ordered Ga$_{1.5}$Al$_{0.5}$AsBi [No. 156] / PET-OMat-S (machine-learned potential) (remark: metallic, and in good metals electrons carry most of the heat; the lattice part leaves out scattering by electrons, so may be too high) / minimum optical phonon frequency ω$_{min}$ at the Γ point (imaginary modes negative): 24.19 cm-1 / orientation-averaged phonon thermal conductivity at 300 K: 2.825 W m⁻¹ K⁻¹ / basal-plane (⊥ c) lattice thermal conductivity at T = 300 K: 3.567 W m⁻¹ K⁻¹ / c-axis κ$_{lat}$ at 300 K: 1.340 W m⁻¹ K⁻¹ / average lattice thermal conductivity of the isotopically pure crystal at 300 K: 2.834 W m⁻¹ K⁻¹
BaMg$_{2}$Cu$_{2}$ [No. 139], +1.5% uniaxial strain parallel to [001] / r²SCAN / computed band gap E$_{g}$: 0.00 eV
HfZr$_{2}$B$_{2}$ [No. 12] / PET-OMAD-S (machine-learned potential) / highest phonon frequency at q = 0 for the cell used in the calculation: 537.5 cm-1
CuMgPtSb [No. 216] / GGA-PBEsol / D(E) averaged from about 0.2 eV below to about 0.2 eV above E$_{F}$: 0.306 states/eV per atom / avg. Fermi velocity v$_{F}$: 5.701 10⁵ m/s
ordered Sn$_{0.375}$Si$_{0.625}$ [No. 215] / vdW-DF-cx / C$_{44}$: 49.21 GPa / ν$_{VRH}$: 0.253 / Vickers hardness H$_{V}$ from an empirical formula: 6.002 GPa / isotropic aggregate V$_{P}$: 5.441 km/s / transverse acoustic velocity v$_{T}$ in polycrystalline form: 3.127 km/s / Debye temperature (elastic): 352.0 K
ordered Ga$_{0.75}$Al$_{0.25}$Sb [No. 25] / r²SCAN / computed band gap E$_{g}$: 0.70 eV
AlB2-type manganese diboride, +1.5% axial strain along [1-100] at fixed cross-section / MS2 / net magnetic moment μ: 0.00 Bohr magnetons per atom; vs experimental value: unstrained MnB2 (AlB2 type, P6/mmm): saturation moment per atom 0.0833 μB (bulk magnetic measurements)
HfMoNiSi$_{2}$ [No. 119], cell parameters taken from HfCoNiSi$_{2}$ / r²SCAN (remark: without LO-TO splitting) / top zone-centre optical mode: 629 cm-1